First-principles data

PET-OMAD-S+D3(BJ) (machine-learned potential) gives C4H11NO2Te (Pmn2_1, no. 31) (pressure: 6 GPa) a lowest zone-center optical phonon frequency (negative if imaginary) of -72.48 1/cm.
rVV10 predicts that C4H6N4O4 (R-3, no. 148) (pressure: 4 GPa) has a lowest zone-center optical phonon frequency (negative if imaginary) of 56.88 1/cm.
PET-OMat-S (machine-learned potential) gives RuCo2IrRh2Al6 (Pmm2, no. 25) a lowest zone-center optical phonon frequency (negative if imaginary) of 107.5 1/cm.
MACE-MPA-0 (machine-learned potential) gives Pr2O2Te (P-3m1) a lowest zone-center optical phonon frequency (negative if imaginary) of 86.43 1/cm.
MACE-MPA-0 (machine-learned potential) gives BeAu2GeSe4 (Ama2, no. 40) a lowest zone-center optical phonon frequency (negative if imaginary) of -68.03 1/cm.
PBEsol+D3 gives K2GeI6 (I4/m) a lowest zone-center optical phonon frequency (negative if imaginary) of 26.81 1/cm.
rev-vdW-DF2 predicts that PoSe2 (R-3m, no. 166) has a lowest zone-center optical phonon frequency (negative if imaginary) of 18.64 1/cm.
PET-OMAD-S (machine-learned potential) predicts that Sb2AlP2As (I4/mmm, no. 139) has a lowest zone-center optical phonon frequency (negative if imaginary) of -103.2 1/cm.
PET-OMAD-S (machine-learned potential) gives AuSbSe (C2/m, no. 12) a lowest zone-center optical phonon frequency (negative if imaginary) of 48.85 1/cm.
EAM (force field) gives PdNi2 (P-3m1, no. 164) a lowest zone-center optical phonon frequency (negative if imaginary) of 84.00 1/cm.
DFT (r2SCAN) gives WRe4Al (F-43m, no. 216) a lowest zone-center optical phonon frequency (negative if imaginary) of 60.52 1/cm.
PET-MAD-S 1.6 (machine-learned potential) predicts that barium molybdate(VI) (I4_1/amd, no. 141) has a lowest zone-center optical phonon frequency (negative if imaginary) of 39.22 1/cm.
DFT (r2SCAN) predicts that rock-salt tantalum(IV) carbide (Fm-3m, no. 225) (under biaxial strain of +1.6% in the (001) plane, other dimensions fixed) has a lowest zone-center optical phonon frequency (negative if imaginary) of 481.4 1/cm.
DFT-PBEsol gives MgZn3O4 (Cm) a lowest zone-center optical phonon frequency (negative if imaginary) of 97.46 1/cm.
DFT-PBEsol predicts that double perovskite Ba2CdWO6 has a lowest zone-center optical phonon frequency (negative if imaginary) of -106.0 1/cm.
PET-OMat-S (machine-learned potential) predicts that La3Ag3Si2Ge (P-62m, no. 189) has a lowest zone-center optical phonon frequency (negative if imaginary) of 74.76 1/cm.
AM05 gives RbLiRhF6 (P312) a lowest zone-center optical phonon frequency (negative if imaginary) of 53.54 1/cm.
SevenNet-0 (machine-learned potential) predicts that CsLaOTe (R3m, no. 160) has a lowest zone-center optical phonon frequency (negative if imaginary) of 46.32 1/cm.
EAM (force field) predicts that Ta3Mo5 (R32, no. 155) has a lowest zone-center optical phonon frequency (negative if imaginary) of 86.21 1/cm.
DFT (LDA) gives a 2D form of stannic sulfide a lowest zone-center optical phonon frequency (negative if imaginary) of 200.5 1/cm.
MACE-MPA-0 (machine-learned potential) predicts that Cr6GaGe (Pm-3, no. 200) has a lowest zone-center optical phonon frequency (negative if imaginary) of 152.8 1/cm.
DFT-PBEsol predicts that ZrB2C (R-3m, no. 166) has a lowest zone-center optical phonon frequency (negative if imaginary) of -85.97 1/cm.
DFT (r2SCAN) predicts that MnFeRhGe (F-43m, no. 216) has a lowest zone-center optical phonon frequency (negative if imaginary) of 202.4 1/cm.
DFT-PBEsol gives Hg2Zn3Se4Te (R3m, no. 160) a lowest zone-center optical phonon frequency (negative if imaginary) of 19.38 1/cm.
SevenNet-l3i5 (machine-learned potential) gives LaIrSbO6 (P312, no. 149) a lowest zone-center optical phonon frequency (negative if imaginary) of 100.6 1/cm.
MACE-MPA-0 (machine-learned potential) predicts that DyHgPb (F-43m, no. 216) has a lowest zone-center optical phonon frequency (negative if imaginary) of 71.85 1/cm.
MACE-MPA-0 (machine-learned potential) predicts that Mn4Pd8MgGaBi2 (C2/m, no. 12) has a lowest zone-center optical phonon frequency (negative if imaginary) of 45.79 1/cm.
DFT-PBEsol gives TaW6Cu (P4/mmm, no. 123) a lowest zone-center optical phonon frequency (negative if imaginary) of 88.09 1/cm.
PET-MAD-S 1.6 (machine-learned potential) gives Sr2RuAgZn6 (C2/m, no. 12) a lowest zone-center optical phonon frequency (negative if imaginary) of 20.75 1/cm.
optB88-vdW predicts that Pd2CuSn (P4/mmm, no. 123) (pressure: 4 GPa) has a lowest zone-center optical phonon frequency (negative if imaginary) of 87.79 1/cm.
PET-OMat-S (machine-learned potential) gives MgBiSeS (R3m, no. 160) a lowest zone-center optical phonon frequency (negative if imaginary) of 23.15 1/cm.
PET-OMat-S (machine-learned potential) gives TaCrAl6 (P4/mmm, no. 123) a lowest zone-center optical phonon frequency (negative if imaginary) of 126.2 1/cm.